r2SCAN+rVV10 with HSE06 band edges run on P-4m2 AlInAs2(112) [zincblende (110)] on I-42d ZnSnP2(110), fit 4 (remark: not checked against measurements) finished: valence offset (film less substrate) = 0.24 eV, conduction offset (film less substrate) = -0.08 eV
r2SCAN+rVV10 with dielectric-dependent hybrid r2SCAN band edges run on AlAs(110) on a CuInS2(110) substrate finished: valence offset (film less substrate) = -0.01 eV
r2SCAN+rVV10 with HSE06 band edges run on tetragonal HfO2(100) on a Bi12SiO20(110) substrate finished: valence offset (film less substrate) = -0.83 eV
r2SCAN+rVV10 with HSE06 band edges run on AgInS2(110) on a CdSiAs2(110) substrate, coincidence cell 3 (remark: this method missed its lab check) finished: valence offset (film less substrate) = -0.80 eV, conduction offset (film less substrate) = -0.80 eV
r2SCAN+rVV10 with HSE06 band edges run on C2221 Y3TaO7(110) on P-3m1 SrMg2N2(0001) finished: valence offset (film less substrate) = -2.35 eV, conduction offset (film less substrate) = -0.23 eV
r2SCAN+rVV10 with HSE06 band edges run on P42/nmc Zn3P2(100) on F-43m TmNiSb(110) (remark: 4f levels left out) finished: valence offset (film less substrate) = -0.34 eV, conduction offset (film less substrate) = 0.45 eV
r2SCAN+rVV10 with HSE06 band edges run on P-4m2 AlInAs2(100) [zincblende (110)] on Pnma LaRhO3(001) finished: valence offset (film less substrate) = 1.18 eV, conduction offset (film less substrate) = 0.44 eV
r2SCAN+rVV10 with HSE06 band edges run on MgAl2O4(111) on a hexagonal MoS2(0001) substrate finished: valence offset (film less substrate) = -0.33 eV, conduction offset (film less substrate) = 5.49 eV
r2SCAN+rVV10 run on AlP(110) on a Si3Ge(112) [diamond structure (110)] substrate, coincidence cell 2 (remark: this method missed its lab check) finished: valence offset (film less substrate) = -1.23 eV, conduction offset (film less substrate) = 0.19 eV
r2SCAN+rVV10 with HSE06 band edges run on P21/c GeS2(001) on P-3m1 La2O3(0001) finished: valence offset (film less substrate) = -0.29 eV, conduction offset (film less substrate) = -2.11 eV
r2SCAN+rVV10 with HSE06 band edges run on P63/mmc SrAgP(10-10) on P4mm PbTiO3(210) finished: valence offset (film less substrate) = 2.64 eV, conduction offset (film less substrate) = 0.73 eV
r2SCAN+rVV10 with HSE06 band edges run on I-4 ZnAl2Te4(100) on P-4m2 AlGaAs2(100) [zincblende (110)] finished: valence offset (film less substrate) = -0.66 eV, conduction offset (film less substrate) = -0.21 eV